First-principles data

m-HfO2, Ca at the Hf position complexed with an O vacancy (CaHf–VO), charge +1, spin 1/2, on the O site with 3 Hf at a mean 2.08 Å, about C1 symmetry, nucleus: Hf with 7 O at 2.04 to 2.23 Å, 2.23 Å from the atom with the most spin
functional: HSE06
remark: this charge is never the stable one; the isotropic part lacks core polarization
A_iso(¹⁷⁷Hf): -17.4 MHz
dipolar ¹⁷⁷Hf hyperfine coupling constant T (A∥ = a_iso + 2T): -0.59 MHz